First-principles data

DFT (r2SCAN) gives a neutral Mg vacancy in MgAg2TeSe4 (space group Imma) (32-atom cell, from the pure elements) a formation energy E_f of 3.36 eV.

rVV10 gives the neutral point defect V_S (site 1 of 2) in Ge4SSe3 (space group Pm, No. 6) (32-atom cell, μi = μi(pure element)) a formation energy E_f of 2.50 eV.

OFR2 predicts that a neutral H interstitial in Zr7TiN8 (space group P4/mmm) (32-atom cell, from the pure elements) (remark: doubtful: it includes the strain energy of another functional's geometry) has a formation energy E_f of 1.31 eV.

DFT (PBEsol) gives the neutral point defect V_Pt in LaPtGe2 (space group P21/m, No. 11) (32-atom cell, μi = μi(pure element)) a formation energy E_f of 2.39 eV.

PET-MAD-S 1.6 (machine-learned potential) predicts that the neutral point defect V_Sr in SrCa3Pd4 (space group P4/mmm, No. 123) (32-atom cell, μi = μi(pure element)) has a formation energy E_f of 2.49 eV.

DFT (PBEsol) predicts that the neutral point defect V_Ta in a sheet of PtTa2Se6 (27-atom cell, μi = μi(pure element)) has a formation energy E_f of 5.09 eV.

optB88-vdW predicts that the neutral point defect Pt_i in cooperite (platinous sulfide) (+1.5% biaxial (001) strain, 32-atom supercell, Pt-rich conditions) (remark: doubtful: it includes the strain energy of another functional's geometry) has a formation energy E_f of 3.79 eV.

vdW-DF3-opt2 predicts that the neutral point defect V_Ba in Ba2GaAl4Si3 (space group P-4m2, No. 115) (30-atom cell, μi = μi(pure element)) (remark: doubtful: it includes the strain energy of another functional's geometry) has a formation energy E_f of 2.50 eV.